Calculated properties

Experimentally, C (diamond, Fd-3m) has a highest zone-centre phonon of 1332 cm⁻¹ (single crystal, Raman). With PBE, we obtain for bct C (space group I4/mmm) (remark: without LO-TO splitting) a highest zone-center phonon of 1308 cm⁻¹.